Simulation summary

1. AgTl$_{2}$SeBr (Pnma): HSE06+D3 calculated smallest direct gap 1.76 eV, ρ$_{calc}$ 7.83 g cm⁻³, signed distance to the hull of all other phases (positive above) 97 meV atom⁻¹
2. LiPbI3 (P3m1): HSE06 calculated E$_{gap}$ 2.8 eV
3. barium silver oxide Ba$_{2}$Ag$_{2}$O$_{3}$ (C2/m), N replacing O: r2SCAN, against HSE06's band edges donor level below the CBM 2.02 eV, acceptor energy level E$_{A}$ measured from the top of the valence band 2.29 eV, deepest defect level measured from the nearest band edge 1.08 eV
4. BiAsO$_{4}$ (I4$_{1}$/amd): G0W0@r2SCAN, before the exciton calculated fundamental gap from G0W0 without electron–hole interaction 5.58 eV
5. strontium beryllium sulfide SrBeS$_{2}$ (I-42d), (110) surface plane: r²SCAN IP 4.5 eV
6. thorium tin nitride ThSn$_{3}$N (R-3m): GGA-PBE ρ$_{calc}$ 7.75 g cm⁻³, signed distance to the hull of all other phases (positive above) 38 meV atom⁻¹, crystal binding energy relative to isolated atoms 4.82 eV per atom, electronic DOS g(E$_{F}$) 0.37 per eV per atom
7. β-V2O5 (P21/m): r2SCAN+rVV10 ΔH$_{f}$ -2.5 eV per atom; vs measured: V2O5 (Pmmn): formation enthalpy -1552 kJ/mol, or -2.298 eV/atom (298 K)
8. CsAlH4 (I41/amd): r²SCAN total magnetic moment per atom 0.0 μB/atom